Computed values

a-GaZnO (Ga:Zn = 1:5), O atom (bonded to 4 Zn; 3.98 Å from the defect) at an O vacancy (charge +2; the missing O was bonded to 1 Ga and 3 Zn; nearest metals Zn at 2.3 Å, Zn at 2.4 Å, Ga at 2.7 Å, Zn at 2.7 Å and Zn at 3.2 Å) by HSE06 on r2SCAN geometries (remark: such values missed their lab check; a learned potential made the glass; the sign means little, as η is near 1) -> electric quadrupole coupling constant C_Q of the O-17 nucleus 1.53 MHz
amorphous InGaZnO4, O atom (bonded to 2 In and 1 Ga; 3.06 Å from the defect) at interstitial H (charge +1; as a hydroxyl; nearest metals In at 2.4 Å, In at 2.6 Å, Ga at 2.9 Å, In at 3.0 Å and Ga at 3.1 Å) by r2SCAN meta-GGA (remark: such values missed their lab check; a learned potential made the glass) -> electric quadrupole coupling constant C_Q of the O-17 nucleus -3.94 MHz, EFG asymmetry parameter η 0.85
In-Ga-Zn oxide (amorphous, 2:3:1 metal atomic ratio), O atom (bonded to 2 Ga and 1 Zn at 1.84 to 1.92 Å), quenched, defect-free, sample ID 2 by r2SCAN with semicore states (remark: such values missed their lab check; a learned potential made the glass) -> electric quadrupole coupling constant C_Q of the O-17 nucleus 5.09 MHz
In-Ga-Zn oxide (amorphous, 1:4:1 metal atomic ratio), O atom (bonded to 1 In, 1 Ga and 1 Zn at 1.83 to 2.11 Å), quenched, defect-free, sample ID 1 by LAK on r2SCAN geometries (remark: such values missed their lab check; a learned potential made the glass) -> electric quadrupole coupling constant C_Q of the O-17 nucleus 4.82 MHz
amorphous Ga2O3, O atom (bonded to 3 Ga at 1.83 to 1.98 Å) (the higher in coupling of 2 such), defect-free, quenched sample 1 by r2SCAN meta-GGA (remark: such values missed their lab check; a learned potential made the glass) -> electric quadrupole coupling constant C_Q of the O-17 nucleus 5.97 MHz, EFG asymmetry parameter η 0.53
In-Ga-Zn oxide (amorphous, 3:1:1 metal atomic ratio), O atom (bonded to 2 In and 1 Ga; 2.81 Å from the defect) at an O vacancy (charge 0; the missing O was bonded to 3 In and 1 Ga; nearest metals In at 1.7 Å, Ga at 1.7 Å, In at 2.6 Å, In at 2.8 Å and In at 3.5 Å) by LAK on r2SCAN geometries (remark: such values missed their lab check; a learned potential made the glass; the sign means little, as η is near 1) -> electric quadrupole coupling constant C_Q of the O-17 nucleus 4.24 MHz
In-Ga-Zn oxide (amorphous, 2:1:1 metal atomic ratio), O atom (bonded to 1 In and 3 Zn at 2.01 to 2.13 Å), quenched, defect-free, sample ID 1 by r2SCAN with semicore states (remark: such values missed their lab check; a learned potential made the glass) -> electric quadrupole coupling constant C_Q of the O-17 nucleus -3.30 MHz
In-Ga-Zn oxide (amorphous, 1:3:2 metal atomic ratio), O atom (bonded to 1 Ga and 4 Zn; to 4 Zn without the defect; 3.57 Å from the defect) at interstitial H (charge -1; as H on metal; nearest metals Zn at 1.6 Å, Ga at 2.2 Å, Zn at 2.7 Å, Ga at 2.9 Å and In at 3.0 Å) by r2SCAN meta-GGA (remark: such values missed their lab check; a learned potential made the glass; usually not the lowest form at this charge) -> electric quadrupole coupling constant C_Q of the O-17 nucleus 3.62 MHz, EFG asymmetry parameter η 0.50
a-InZnO (In:Zn = 1:2), O atom (bonded to 1 In and 3 Zn; 3.88 Å from the defect) at an O vacancy (charge +2; the missing O was bonded to 3 In and 2 Zn; nearest metals Zn at 2.2 Å, In at 2.4 Å, In at 2.4 Å, Zn at 2.4 Å and In at 2.6 Å) by r2SCAN meta-GGA (remark: such values missed their lab check; a learned potential made the glass) -> electric quadrupole coupling constant C_Q of the O-17 nucleus -3.11 MHz, EFG asymmetry parameter η 0.15
In-Ga-Zn oxide (amorphous, 1:1:4 metal atomic ratio), O atom (bonded to 4 Zn; 3.01 Å from the defect) at interstitial H (charge -1; as a hydroxyl; nearest metals In at 2.5 Å, Zn at 2.7 Å, Zn at 2.7 Å, Zn at 2.7 Å and Zn at 2.7 Å) by LAK on r2SCAN geometries (remark: such values missed their lab check; a learned potential made the glass; metals trap two of the electrons, and in HSE06 such forms are almost never as stable as charge +1; includes a lasting rearrangement of the glass) -> electric quadrupole coupling constant C_Q of the O-17 nucleus -2.31 MHz
In-Ga-Zn oxide (amorphous, 1:1:2 metal atomic ratio), O atom (bonded to 2 Ga and 1 Zn at 1.84 to 2.02 Å), quenched, defect-free, sample ID 4 by HSE06 on r2SCAN geometries (remark: such values missed their lab check; a learned potential made the glass; the sign means little, as η is near 1) -> electric quadrupole coupling constant C_Q of the O-17 nucleus 4.75 MHz
In-Ga-Zn oxide (amorphous, 5:1:6 metal atomic ratio), O atom (bonded to 1 In, 1 Ga and 1 Zn; 2.83 Å from the defect) at interstitial H (charge -1; as H on metal; nearest metals Zn at 1.7 Å, In at 2.0 Å, In at 2.8 Å, In at 3.0 Å and Zn at 3.1 Å) by r2SCAN meta-GGA (remark: such values missed their lab check; a learned potential made the glass; usually not the lowest form at this charge) -> electric quadrupole coupling constant C_Q of the O-17 nucleus -3.43 MHz, EFG asymmetry parameter η 0.53